r²SCAN predicts that Zr at the coincidence-site interface joining Mo(110) to TiN(001) (energetically preferred site, 0.84 nm² of interface per solute atom, 12:10 surface cells matched at 26.2°, mismatch strain of -1.9% and -4.1% taken up by TiN) (remark: an idealized interface, with no sites tried inside the TiN) has a r_min(Zr–N) measured from the solute of 2.27 angstrom, a r_min(Zr–Mo) measured from the solute of 2.63 angstrom, a r_min(Zr–Ti) measured from the solute of 2.90 angstrom, a Bader charge of the zirconium solute of 1.27 e and a Voronoi atomic volume of segregated Zr of 18.0 Å³.